Calculated properties

Within ωB97M-V//ωB97X-D3(BJ), the gas-phase ligand exchange WH2Cp2 + SiH3N(CH3)2 → WH(N(CH3)2)Cp2 + SiH4 is found to have a Eckart tunneling factor at the highest transition state (100 °C) of 1.2, a Eckart tunneling factor at the highest transition state (200 °C) of 1.1, a Eckart tunneling factor at the highest transition state (300 °C) of 1.1 and a Eckart tunneling factor at the highest transition state (400 °C) of 1.1.
Within r2SCAN, a N_O-V_O pair in monoclinic HfO2 (P2_1/c) (on O bonded to 4 Hf at 2.20 Å on average and O bonded to 3 Hf at 2.08 Å on average, magnetization 0 μB per cell at charge +1 and 1 μB per cell at charge 0) (remark: such energies were too low in their lab check) is found to have a vertical emission energy if radiative (electron capture at charge +1) of 0.25 eV and a vertical photoionization energy (electron release from charge 0) of 2.47 eV.
Within r2SCAN, a N_O-Zn_In pair in bixbyite In2O3 (Ia-3) (charge +4, C1 symmetry, local vibrational mode: the highest of 4 found about its light atoms) (remark: the defect has a further local mode, which wasn't calculated) is found to have a share of the mode's kinetic energy (on the defect's N) of 0.54, a share of the mode's kinetic energy (on an O 1.25 Å from the defect's N, the higher in share of 2 such) of 0.36, a share of the mode's kinetic energy (on an O 1.25 Å from the defect's N, the lower in share of 2 such) of 0.10 and an angle of the motion from a ⟨110⟩ direction (for the defect's N) of 21 degrees.
the aqueous cleavage of the Sn-O bond of Sn(OH)3-OZn(OH)(H2O)2 (a cluster model of an oxide of In, Ga, Zn or Sn, such as IGZO or ITO) by acid hydrolysis with H3O⁺ (3 additional explicit water molecules, 1 M etchant, hydrolysis) was studied in r2SCAN-D4/SMD//B3LYP-D4 (remark: this method missed its lab check; includes the metal's uptake of water; the metal may hold too few waters; forms with a further bridge, which can be much lower, were left out), where its Gibbs energy of the reactant complex relative to the separated reactants (25 °C) equals -138.1 kJ/mol, its Gibbs energy of the transition state relative to the separated reactants (Sn-O breaks and H transfer, 25 °C) equals -95.6 kJ/mol and its Gibbs energy of the product complex relative to the separated reactants (25 °C) equals -114.3 kJ/mol.
An O atom (neighbours Zn at 1.97 Å (which has 4 O), Zn at 2.07 Å (5 O), In at 2.08 Å (5 O), In at 2.29 Å (5 O); 2.93 Å from the defect) at an O vacancy (charge 0; the missing O was bonded to 1 In and 3 Zn; nearest metals Zn at 1.7 Å, Zn at 1.8 Å, In at 2.2 Å, Zn at 2.7 Å and In at 3.0 Å) in amorphous ternary oxide containing indium and zinc in a mole ratio of 1 to 2 (broadened by 1 eV, energy scale aligned to the experimental peak of ZnO) was studied in r2SCAN with half a core hole (remark: not checked against measurements; a learned potential made the glass; it may ionize in a larger cell; includes a lasting rearrangement of the glass), where its peak cross-section of the O K-edge absorption (1st of 2 peaks) equals 0.71 Mb and its peak cross-section of the O K-edge absorption (2nd of 2 peaks) equals 1.09 Mb.
Within PBEsol, the band of the O-H stretch of weakly hydrogen-bonded OH bonded to Al (one mode per cell) at the reacting site after the step O-H* + HfCl4 → O-HfCl3* + HCl on hydroxylated (1-102) face of α-Al2O3 with 4.1 singly coordinated and 4.1 multiply coordinated OH groups per nm² (supercell cross-section 1.2 nm²) (remark: such values missed their lab check in r2SCAN+rVV10; the product may have lower forms) is found to have a harmonic wavenumber of 3685 cm-1.
the reaction AlH3(N(CH3)3)* → AlH3* + N(CH3)3* on Al/Ir-terminated IrAl(110) precovered with 6.8 Cl per nm² (cell cross-section 1.02 nm^2) was studied in harmonic transition-state theory on r2SCAN+rVV10//rev-vdW-DF2 (remark: the same calculation in rev-vdW-DF2 missed its lab check on clean surfaces' barriers; any barrier to entering the layer is left out; may be too fast, as any rise to the separated fragments isn't counted), where its log10 of the reaction probability per collision from the gas (300 °C, if the layer doesn't block it) equals 0.0.
An O atom (neighbours Ga at 1.81 Å (which has 4 O), Ga at 1.82 Å (3 O); 3.04 Å from the defect) at an O vacancy with one H 3.6 Å away (charge 0; as H on metal; the missing O was bonded to 1 Ga and 3 Zn; the metals nearest to the vacant site are Zn at 1.4 Å, Ga at 1.8 Å, Ga at 3.2 Å, Zn at 3.4 Å and Ga at 3.6 Å) in amorphous oxide with a metal composition of In:Ga:Zn = 1:3:2 was studied in r2SCAN (remark: not checked against measurements; a learned potential made the glass; this form is never the stable one in HSE06), where its isotropic ¹⁷O hyperfine coupling equals -13.0 MHz, its principal ¹⁷O hyperfine value (smallest in size) equals -2.6 MHz, its principal ¹⁷O hyperfine value (middle in size) equals -2.9 MHz and its principal ¹⁷O hyperfine value (largest in size) equals -33.5 MHz.
the reaction Rh(CH2CHCHCH2)(Cp)* → Rh(CH2CHCHCH2)* + (Cp)* on Rh(211) precovered with 11.2 H per nm² (cell cross-section 1.78 nm^2) was studied in r2SCAN+rVV10//rev-vdW-DF2 (remark: the same calculation in rev-vdW-DF2 missed its lab check on clean surfaces' barriers; the slab's lower magnetic state isn't used), where its activation barrier from the adsorbed reactant equals 0.28 eV and its energy of the transition state relative to the gas-phase reactant equals -3.18 eV.
Within RPBE//rev-vdW-DF2, the reaction Mo(CH2CHCH2)Cp(CO)2* → Mo(CH2CHCH)Cp(CO)2* + H* on Mo(110) precovered with 11.4 O per nm² (1.75 nm² cell) (remark: the layer has a lower arrangement that the search missed; the layer rearranges into a higher form than its reference, and a lower one may exist) is found to have an energy of the transition state relative to the gas-phase reactant of 2.18 eV and an energy of the transition state less that on the clean surface, both relative to the gas of 3.65 eV.
Within HSE06 on r2SCAN geometries, an In atom (bonded to 5 O; to 6 O without the defect; 2.51 Å from the defect) at an O vacancy holding one H (charge +1; as H on metal; the missing O was bonded to 4 In and 1 Zn; nearest metals Zn at 2.1 Å, In at 2.3 Å, In at 2.3 Å, In at 2.5 Å and In at 2.7 Å) in amorphous ternary oxide containing indium and zinc in a mole ratio of 2 to 1 (remark: such values missed their lab check, which had only other elements; a learned potential made the glass) is found to have a quadrupole coupling C_Q of ¹¹⁵In of -301 MHz.
Within rev-vdW-DF2, SiH2Cl2 adsorbed on Ru/Si-terminated CsCl-type RuSi(110) precovered with 14.4 Si per nm² (0.97 nm² cell) is found to have a net Bader charge on the adsorbate of -0.04 e, a work function change on adsorption of -0.12 eV and a highest harmonic wavenumber of the adsorbate of 2211 cm-1.
A Ga atom (neighbours O at 1.80, 1.84, 1.84 and 1.85 Å; nearest metal Ga at 2.90 Å; 2.68 Å from the defect) at an O vacancy (charge +2; the missing O was bonded to 3 Ga; nearest metals Ga at 2.1 Å, Ga at 2.3 Å, Ga at 2.7 Å, Ga at 2.7 Å and Ga at 3.8 Å) in amorphous ternary oxide containing indium and gallium in a mole ratio of 1 to 5 was studied in r2SCAN ΔSCF (remark: not checked against measurements; a learned potential made the glass; without the cell's charged background, about 0.2 eV higher per unit of positive charge), where its core-level Ga 2p binding-energy shift (relative to its element's mean in the defect-free film) equals 0.37 eV.
P bound to the V vacancy in VSi2 (P6_222) (P with 8 Si and 4 V neighbors, one Si having left its site to become an antisite on the V sublattice) was studied in PBEsol on rescaled r2SCAN geometries (remark: not checked against measurements), where its binding energy of interstitial P to the vacancy (positive if they attract, without zero-point energy) equals 3.29 eV and its binding energy of interstitial P to the vacancy (positive if they attract, with zero-point energy from r2SCAN) equals 3.31 eV.
An In atom (bonded to 6 O; to 5 O without the defect; 3.37 Å from the defect) at an O vacancy holding one H (charge +1; as H on metal; the missing O was bonded to 4 In; nearest metals In at 2.0 Å, In at 2.5 Å, In at 2.6 Å, In at 3.4 Å and In at 4.2 Å) in amorphous oxide with a metal composition of In:Ga:Zn = 10:1:1 was studied in HSE06 on r2SCAN geometries (remark: such values missed their lab check, which had only other elements; a learned potential made the glass), where its quadrupole coupling C_Q of ¹¹⁵In equals -250 MHz.
Within PBEsol (partly with r2SCAN force constants) + T-matrix and Boltzmann transport, a Cl_C center in β-SiC (q = +2, 1 unpaired spin, defect density 1e20 cm⁻³, without phonon-carrier scattering) (remark: the same calculation in r2SCAN missed its lab check on dopants that give free carriers; the defect's scattering is probably a little low; leaves out scattering by the defect's spin or reorientation; from a small supercell, whose images affect the defect strongly) is found to have a mean phonon-defect scattering rate (2 THz) of 0.22 ns⁻¹, a mean phonon-defect scattering rate (3 THz) of 1.5 ns⁻¹, a mean phonon-defect scattering rate (4 THz) of 8.7 ns⁻¹, a mean phonon-defect scattering rate (6 THz) of 270 ns⁻¹, a mean phonon-defect scattering rate (8 THz) of 140 ns⁻¹ and a mean phonon-defect scattering rate (12 THz) of 96 ns⁻¹.
Sn on Ga's site near the interface of amorphous SiO2 on amorphous InGaZnO4 (model 2) (6.3 Å into the amorphous InGaZnO4 from interface 1, at a site bonded to 4 O) was studied in HISS (remark: one site in one model; shallow levels aren't counted), where its stable charge across the gap of amorphous InGaZnO4 equals 1 e.
Within r2SCAN, a Ga atom (bonded to 4 O; 3.21 Å from the defect) at interstitial H (charge -1; as a hydroxyl; nearest metals Zn at 2.4 Å, Ga at 2.5 Å, In at 2.6 Å, Zn at 2.7 Å and Zn at 2.7 Å) in amorphous oxide with a metal composition of In:Ga:Zn = 1:4:1 (remark: not checked against measurements; a learned potential made the glass; it may ionize in a larger cell; metals trap two of the electrons, and in HSE06 such forms are almost never as stable as charge +1; without the cell's charged background, about 0.2 eV higher per unit of positive charge; with the core hole its sign may differ) is found to have an initial-state Ga 1s binding-energy shift (relative to its element's mean in the defect-free film) of -0.24 eV and an initial-state Ga 1s binding-energy shift (relative to the same atom without the defect) of -0.14 eV.
The ligand transfer F* + Hhfac → hfac* + HF, which hands hfac to the added Ga atom (originally bonded to 6 F) on GaF3 (01-12) with one GaF3 unit added (2.01 nm^2 surface supercell) was studied in RPBE//r2SCAN+rVV10 (remark: not checked against measurements), where its energy of the most strongly bound state found (relative to the separated reactants) equals -0.41 eV.
Within r2SCAN on r2SCAN+rVV10 geometries, a surface O atom (bonded to 4 Zn; 1.6 Å below the adsorbate-free surface's top heavy atom) beside intact adsorbed aniline on wurtzite ZnO(10-10) fluorinated to 11.9 F/nm² (at a coverage of 0.75/nm²) (remark: the surface is metastable, as it has a lower form; a bond of the surface opens) is found to have a Bader charge of O (ground state) of -1.24 e and a Bader charge of O (with the core hole, counting its charge) of -0.78 e.
Within r2SCAN, an In_Ga-Ti_Ga pair in beta-Ga2O3 (C2/m) (charge +1, on the Ga site with 6 O at 1.94 to 2.07 Å, atom: Ti with 6 O at 1.87 to 2.09 Å, part of the defect) is found to have a Bader charge of Ti (ground state) of 2.35 e.
Within ωB97X-D3(BJ), the reactant complex of the gas-phase oxygen transfer Mo(EtCp)2 + N2O → MoO(EtCp)2 + N2 (multiplicity = 3) is found to have a N-O distance (bond that the reaction breaks) of 1.18 Å, a N-O Mayer bond order (bond that the reaction breaks) of 1.70, a Mo-O distance (bond that the reaction forms) of 4.27 Å and a Mo-O Mayer bond order (bond that the reaction forms) of 0.00.
Within PBEsol, a 5-atom Mg cluster on Al(111) (lowest form found, unreacted with the surface) (remark: the same calculation in r2SCAN+rVV10 missed its lab check) is found to have a binding energy per atom against isolated adatoms (positive if bound) of 0.31 eV, an energy to detach one atom as an isolated adatom of 0.42 eV, an energy per atom relative to the bulk metal of 0.21 eV, a binding energy per atom against free atoms (positive if bound) of 1.51 eV and an energy to split into adsorbed clusters of 3 and 2 atoms of 0.59 eV.
Within TASK on r2SCAN geometries, InGaZnO4 (R3m) with Ta on 4% of the In sites (4.9×10²⁰ cm⁻³) (crystal with Ga and Zn in separate layers, periodic array of neutral dopants, at the undoped r2SCAN lattice, no spin-orbit coupling) (remark: the same calculation in HSE06 missed its lab check) is found to have a calculated change in the band gap on doping (between the host-like band edges) of -0.046 eV.
Within G0W0@ωB97X-D3(BJ)//ωB97X-D3(BJ), gaseous CHF2O (name: difluoromethoxy radical) (remark: not checked against measurements) is found to have a binding energy of occupied level 13 (counted from the highest, with levels of like energy grouped) of 23.4 eV, a binding energy of occupied level 14 (counted from the highest, with levels of like energy grouped) of 32.8 eV, a binding energy of occupied level 15 (counted from the highest, with levels of like energy grouped) of 34.4 eV, a binding energy of occupied level 16 (counted from the highest, with levels of like energy grouped) of 38.1 eV and a binding energy of occupied level 17 (counted from the highest, with levels of like energy grouped) of 40.3 eV.
Within DD-PBE0 on HSE06 geometries, Fe on Ga's site next to Li on Ga's site in wurtzite GaN (P63mc) (charge +1, spin 3, about Cs symmetry, nucleus: Li with 4 N at 1.97 to 2.20 Å, part of the defect, 3.09 Å from the atom with the most spin) (remark: may be spin-contaminated) is found to have an isotropic ⁷Li hyperfine coupling a of 0.41 MHz, an axial ⁷Li hyperfine coupling b (A∥ = a + 2b) of -0.35 MHz, a quadrupole coupling eQVzz/h of ⁷Li of 0.25 MHz and a net spin on the atom (in its Voronoi cell) of 0.065 electrons.
A Mg_Zn-V_In pair in InGaZnO4 (P2/m) (cation-ordered structure, In site coordinated by 6 O, average distance 2.19 Å, total magnetic moment 1 μB for q = -2 and 0 μB for q = -3) was studied in DD-r2SCAN (remark: the same atoms are lower as another defect; the pair isn't bound at some charges; from an extrapolated curve; such barriers missed their lab check, and real ones can be far lower), where its classical capture barrier from the configuration-coordinate curves (hole capture at charge -3) equals 0.22 eV.
Within PBEsol, AlN:Zn,O (layered hexagonal, planarity enforced, Zn = 4.17% of cations, O = 4.17% of anions) (cell and ions relaxed to zero stress, single Al46Zn2N46O2 SQS cell) (remark: not checked against measurements) is found to have a lattice constant a of 3.305 Å and a lattice constant c of 4.161 Å.
An O atom (neighbours Zn at 1.90 Å (which has 3 O), Zn at 2.01 Å (4 O), Zn at 2.02 Å (4 O), Zn at 2.04 Å (4 O); 2.41 Å from the defect) at an O vacancy (charge +2; the missing O was bonded to 4 Zn; nearest metals Zn at 1.9 Å, Zn at 2.1 Å, Zn at 2.4 Å, Zn at 2.9 Å and Zn at 2.9 Å) in amorphous In-Zn oxide (In:Zn = 1:3) (1 eV broadening, energy scale calibrated to ZnO's measured peak) was studied in LAK with a full core hole on r2SCAN geometries (remark: not checked against measurements; a learned potential made the glass), where its peak cross-section of the O K-edge absorption (1st of 4 peaks) equals 0.99 Mb, its peak cross-section of the O K-edge absorption (2nd of 4 peaks) equals 0.49 Mb, its peak cross-section of the O K-edge absorption (3rd of 4 peaks) equals 0.51 Mb and its peak cross-section of the O K-edge absorption (4th of 4 peaks) equals 0.41 Mb.
Within RPBE, O2 adsorbed on bare Ag(111) (coverage 0.87 per nm², intact) (remark: the same calculation in r2SCAN+rVV10 missed its lab check) is found to have an adsorption energy (negative if bound) of -0.02 eV.
Within r2SCAN-D4//ωB97X-D3(BJ), gaseous ScCl2(NMe2) (name: dichloro(dimethylamido)scandium) (remark: not checked against measurements) is found to have a vertical ionization energy of 8.67 eV, an adiabatic ionization energy of 8.04 eV, a vertical electron affinity of 0.91 eV, an adiabatic electron affinity of 1.14 eV and an anion vertical detachment energy of 1.29 eV.
the aqueous half-reaction [SnCl2(OH)2(H2O)2] + 2 H⁺ + 2 e⁻ ⇌ [SnCl2(H2O)] + 3 H2O was studied in DLPNO-CCSD(T)/CBS//B3LYP-D4 plus ωB97M-V/SMD solvation with no outer waters (remark: the same calculation in ωB97M-V/SMD missed its lab check; the method's mean absolute error on like measurements is 0.29 V), where its standard reduction potential vs SHE equals 0.44 V.